First-principles data

## AlIn3Sb4 (I-42m, No. 121), (101) slab, top layer In, then Sb, from the bulk band edges
HSE06 results
E_vac − E_CBM: 4.12 eV

## α-B2O3, (01-11) slab, top layer BO2, then O, from the bulk band edges
r²SCAN results
E_vac − E_CBM: 1.33 eV

## LaSbS2Br2 (P21/c), Te on Sb's site, site 4e at 0.23 0.05 0.96
r2SCAN+rVV10 with HSE06 band edges results
number of unpaired electrons (q = +1): 0.00
number of unpaired electrons (q = 0): 1
number of unpaired electrons (q = -1): 0.00

## Au2O7Se2 (Pba2, No. 32), F_O, site 2a at 0 0 0.69
r2SCAN+rVV10 with HSE06 band edges results
remark: further charges may be stable
300 K emission peak width (FWHM) for capture of a VBM hole by the 0 charge state: 0.49 eV

## BaF4Mg (Cmc21, No. 36)
r²SCAN results
E_form: -4.02 eV/atom

## TbZn3 (Pnma, No. 62), (100) slab, top layer TbZn, then Zn
r²SCAN results
work function: 3.46 eV

## n = 2 Ruddlesden–Popper O7Sr3Ti2, O_i
r2SCAN with HSE06 band edges results
300 K emission peak width (FWHM) for capture of a VBM hole by the -2 charge state: 0.61 eV

## Hf2NbSb (P4/mmm, No. 123), (101) slab, top layer Nb, then Hf
r²SCAN results
work function: 3.58 eV

## BFMg2O3 (Pnma, No. 62), (111) slab, top layer Mg, then OF
r²SCAN results
energy separation of unfilled surface states below the conduction-band bottom: 1.01 eV
average surface stress (f_xx + f_yy)/2 (positive in tension): -0.2 N/m

## AlSe5Sr2Tb (Cmc21, No. 36)
r2SCAN+rVV10 results
remark: 4f levels left out
energy above hull (E_hull): 8 meV/atom
crystallographic density D_x: 5.22 g/cc

## AsCa3N (Pm-3m, No. 221), (210) slab, top layer a half layer of CaAs, then Ca2N, from the bulk band edges
HSE06 results
ionization potential (IP): 3.03 eV

## AgCdCuS4Si (I-4, No. 82), (001) slab, top layer Ag (out of AgCu), then 2 S, from the bulk band edges
HSE06 results
ionization potential (IP): 5.48 eV

## Y2Se3 (Fddd), Br on Se's site, site 16e at 0.37 0.12 0.12, in the growth that favours it most
r2SCAN+rVV10 with HSE06 band edges results
formation energy at the VBM for charge state +1: -1.61 eV
formation energy at the VBM for charge state 0: 0.43 eV

## Cu2ZnSn0.125Ge0.875S4 (Pmn21, No. 31), random substitutional alloy
HSE06 results
calculated band gap including spin-orbit coupling: 1.69 eV
calculated bowing constant of the band gap: 0.13 eV

## MgN5O2P3Sr (P21/c, No. 14), Al_Mg, in the growth that favours it most
r2SCAN with HSE06 band edges results
remark: further charges may be stable
formation energy at the VBM for charge state +1: -1.72 eV
formation energy at the VBM for charge state -1: 8.35 eV

## Al4GeO8 (C2/m, No. 12), Sb_Ge
r2SCAN with HSE06 band edges results
ε(+/-) − E_v: 4.75 eV
E_c − ε(+/-): 1.20 eV